Computed values

Q: What does DFT-PBEsol give for reidite (ZrSiO4) (I41/a)?
A: The frequency of the lowest Γ-point optical mode (negative values denote imaginary frequencies) is 196.8 cm^-1, the average high-frequency dielectric constant is 4.599, the n_∞ (orientational average) is 2.144 and the birefringence (n_e − n_o) is -0.013.
Measurements on ZrSiO4 (phase not stated) find an electronic permittivity of 3.8 (from refractive index squared). Measurements on ZrSiO4 (zircon, I41/amd) find a refractive index of 1.96 (at 589 nm, average over directions) and a size of the birefringence of 0.059 (at 589 nm, high type).

Task: estimate the DFT-r2SCAN result for tetragonal ZnCo₄ (I4/m, no. 87) (P = 8 GPa) (remark: without LO-TO splitting).
Answer: highest phonon wavenumber at q = 0 (without LO–TO splitting) 290 cm^-1

Q: What does DFT-HSE06 give for hexagonal AlNb₂ZrC₂ (P6₃/mmc, no. 194)?
A: The calculated band gap E_g is 0.00 eV.

Task: estimate the DFT-r2SCAN result for Cd3MgSTe3 (P3m1).
Answer: electron effective mass 0.16 m₀

Q: What does r²SCAN+D4 give for LiCd2GaS4 (I-42m) (on the lattice of LiZn2GaS4)?
A: The static k value is 7.5.

Task: estimate the vdW-DF3-opt1 result for rhombohedral In₂Cu₃Te₂ (R3̄m, no. 166).
Answer: D(E) averaged from about 0.2 eV below to about 0.2 eV above E_F 0.227 states/eV per atom

Task: estimate the DFT-r2SCAN result for BaPt3Ge2 (P6/mmm).
Answer: average volume per atom 19.7 Å3/atom

Task: estimate the DFT-PBEsol result for Au2CrO2 (P-3m1) (+0.5% biaxial strain in the (0001) plane) (remark: doubtful).
Answer: D(E) averaged from about 0.2 eV below to about 0.2 eV above E_F 0.486 states/eV per atom

Q: What does DFT-PBEsol give for cubic ordered Ta₀.₅Nb₀.₅W (F4̄3m, no. 216)?
A: The D(E) averaged from about 0.2 eV below to about 0.2 eV above E_F is 0.672 states/eV per atom, the polycrystalline shear modulus in the Voigt-Reuss-Hill approximation is 85.34 GPa, the VRH-averaged elastic modulus E is 230.7 GPa, the elastic stiffness constant C11 is 403.7 GPa, the elastic stiffness constant C12 is 187.5 GPa and the elastic stiffness constant C44 is 72.80 GPa.

Q: What does DFT-HSE06 give for rhombohedral AlZn₂PdY₄ (R3̄m, no. 166)?
A: The D(E) averaged from about 0.2 eV below to about 0.2 eV above E_F is 0.521 states/eV per atom.

Task: estimate the r²SCAN+SOC result for orthorhombic ordered Ta₀.₅Nb₀.₅N (Fmmm, no. 69).
Answer: average volume per atom 12.7 Å3/atom

Q: What does HISS give for orthorhombic Al₅Cu₃ (Fmm2, no. 42) (lattice fixed to that of Ag₃Al₅)?
A: The D(E) averaged from about 0.2 eV below to about 0.2 eV above E_F is 0.274 states/eV per atom.

Q: What does evGW@r²SCAN give for orthorhombic ordered In₀.₅Ga₀.₅P₀.₅Sb₀.₅ (Pmm2, no. 25)?
A: The calculated smallest direct gap is 0.660 eV.

Q: What does DFT-PBEsol give for rhombohedral GaPd₂La (R3̄m, no. 166) (remark: without LO-TO splitting)?
A: The highest phonon wavenumber at q = 0 (without LO–TO splitting) is 198 cm^-1.

Q: What does PET-OMAD-S (machine-learned potential) give for cubic SnRh₂Cd (Fm3̄m, no. 225)?
A: The E_f is -0.37 eV atom⁻¹.

Task: estimate the DFT-r2SCAN result for cubic Fe₂MnSi (Fm3̄m, no. 225) (+1.6% (110) biaxial strain, out-of-plane dimension fixed).
Answer: D(E) averaged from about 0.2 eV below to about 0.2 eV above E_F 0.930 states/eV per atom, average Fermi velocity 2.527 10⁵ m/s, spin polarization near E_F -21.83 % and largest on-site spin moment 2.228 Bohr magnetons

Task: estimate the rVV10 result for rhombohedral TiHf₂Se₆ (R3̄, no. 148).
Answer: K_0 36 GPa

Q: What does evGW0@r²SCAN give for monoclinic ordered CuIn₀.₅Al₀.₅O₂ (C2/m, no. 12)?
A: The calculated band gap E_g is 2.43 eV.

Q: What does DFT-r2SCAN give for CdZnIn4O8 (R3m) (-0.8% biaxial strain in the (0001) plane) (remark: without LO-TO splitting)?
A: The highest phonon wavenumber at q = 0 (without LO–TO splitting) is 642 cm^-1.

Q: What does DFT (LDA) give for trigonal RhSrRbF₆ (P312, no. 149)?
A: The E_f is -2.76 eV atom⁻¹.

Q: What does PET-OMat-S (machine-learned potential) give for monoclinic VHfSi₂O₇ (C2, no. 5) (P = 4.5 GPa)?
A: The frequency of the lowest Γ-point optical mode (negative values denote imaginary frequencies) is 129.0 cm^-1.

Task: estimate the MACE-MPA-0 (machine-learned potential) result for Gd3HfO (P-4m2).
Answer: E_f -1.09 eV atom⁻¹

Task: estimate the DFT-PBEsol result for cubic BiCdCaNa (F4̄3m, no. 216).
Answer: frequency of the lowest Γ-point optical mode (negative values denote imaginary frequencies) 57.86 cm^-1

Task: estimate the MACE-MPA-0+D3(BJ) (machine-learned potential) result for monoclinic ordered Zr₀.₅Ti₀.₅Te₂Br₂ (C2, no. 5).
Answer: average volume per atom 29.0 Å3/atom